## bare W(110), reaction SiH3(NiPr2) → SiH2(NiPr2)* + H* (SiH3(NiPr2) = (diisopropylamino)silane) at a full inhibitor layer of (dimethylamino)trimethylsilane (bound by SiMe3(NMe2) → SiC5H14N* + ½ H2; 2.0 per nm²), 1.48 nm² cell
rev-vdW-DF2//r2SCAN+rVV10 results
remark: not checked against measurements; other bonds change too; the inhibitors move aside, over an unknown barrier
reaction energy (from the separated reactants to the adsorbed products): -2.33 eV

## α-quartz GeO2, N_O, charge 0, spin 1/2, about C1 symmetry, nucleus: O with 2 Ge at 1.74 Å, 2.85 Å from the atom with the most spin
PBEsol on HSE06 geometries results
isotropic ¹⁷O hyperfine coupling a: -3.15 MHz
axial ¹⁷O hyperfine coupling b (A∥ = a + 2b): -1.23 MHz
quadrupole coupling eQVzz/h of ¹⁷O: -7.34 MHz
net spin on the atom (in its Voronoi cell): 0.005 electrons

## m-ZrO2, C_i, charge +4, C1 symmetry, local vibrational mode: the 2nd highest of 4
PBEsol at r2SCAN's lattice results
remark: its lab check passed, but had no case like this; the structure may be metastable in r2SCAN
harmonic wavenumber: 1401 cm-1

## amorphous In-Zn oxide (In:Zn = 5:1), In atom (bonded to 6 O; 2.73 Å from the defect) at interstitial H (charge -1; as a hydroxyl; nearest metals In at 2.6 Å, In at 2.7 Å, In at 2.8 Å, In at 2.9 Å and In at 2.9 Å)
r2SCAN meta-GGA results
remark: not checked against measurements; a learned potential made the glass; it may ionize in a larger cell; metals trap two of the electrons, and in HSE06 such forms are almost never as stable as charge +1; includes a lasting rearrangement of the glass; without the cell's charged background, about 0.2 eV higher per unit of positive charge; with the core hole its sign may differ
initial-state In 1s binding-energy shift (relative to its element's mean in the defect-free film): 0.33 eV
initial-state In 1s binding-energy shift (relative to the same atom without the defect): -0.02 eV

## F-43m GaAs host with magnesium incorporated at 3.12% of the gallium lattice positions (6.9×10²⁰ cm⁻³), periodic neutral impurities, r2SCAN lattice of the undoped host, spin-orbit coupling neglected
r2SCAN meta-GGA results
remark: not checked against measurements
Fermi level below the valence band edge: 0.211 eV
Fermi level below the conduction band edge: 1.156 eV

## TiSb2 in No. 140, r2SCAN-optimized geometry
r2SCAN meta-GGA results
mean Fermi velocity: 3.87 ×10⁵ m/s

## FSG (SiOF) with 7 at.% F (modeled as Si36F8O68), reaction Si-O + H2O → Si-OH + H-O of one molecule with one Si-O bond, representative scissile bond of 1.62 Å, attacked Si center 4-fold coordinated by O, departing O 2-fold by Si with a bond angle of 150°
r2SCAN+rVV10 results
remark: this method missed its lab check on reaction energies; the glass is a bond-switching model
free energy of reaction (each gas at 1 bar, 25 °C): 0.85 eV
free energy of reaction (each gas at 1 bar, 400 °C): 1.45 eV
free energy of reaction (each gas at 1 bar, 900 °C): 2.22 eV

## HfZrO4 in No. 7, Ti_Hf, polar orthorhombic phase, Hf and Zr in alternate (001) planes, charge +1, spin 1/2, about C1 symmetry, nucleus: Hf with 7 O at 2.09 to 2.24 Å, 2.13 Å from the atom with the most spin
PBEsol on HSE06 geometries results
remark: hardly checked against measurements for such a metal; a lower, rearranged state exists; the isotropic part lacks core polarization
isotropic ¹⁷⁷Hf hyperfine coupling a: -13.8 MHz
axial ¹⁷⁷Hf hyperfine coupling b (A∥ = a + 2b): -0.30 MHz

## clean GaN(10-10) surface, C atom (in C2H5O; bonded to 3 H and C) of reacted EtOH (split into C2H5O (on Ga) and H (on N)), surface concentration Γ = 1.01 nm⁻²
r2SCAN+rVV10 results
remark: other products may be lower
shortest bond length C-H: 1.09 Å
longest bond length C-H: 1.11 Å
bond length C-C: 1.53 Å
height above the adsorbate-free surface's top heavy atom: 2.5 Å

## WSi2, (1 1 -1) face, C11b structure, unreconstructed, vicinal to (110), third lowest-energy edge termination in PBEsol at midway chemical potentials, whose least coordinated atom is W with 5 neighbours, with 1 fewer Si atom per period than the crystal and its terraces would have
RPBE on rescaled PBEsol geometries results
remark: not checked against measurements
surface energy (chemical potentials midway between the pure elements' limits): 2.69 J/m2

## an O vacancy holding one H in amorphous In-Zn oxide (In:Zn = 1:1), 15 sampled sites that can trap electrons, Fermi level at the conduction band minimum
r2SCAN meta-GGA results
remark: a learned potential made the glass; not checked against measurements
share of sites whose stable charge is +1: 100 %

## PCl3/NiAl(110), clean surface, not dissociated, surface concentration 1.08E14 cm-2
vdW-DF2 results
remark: the same calculation in r2SCAN+rVV10 missed its lab check; at best metastable, as a reacted form is lower in r2SCAN+rVV10
adsorption energy (negative if bound): -0.58 eV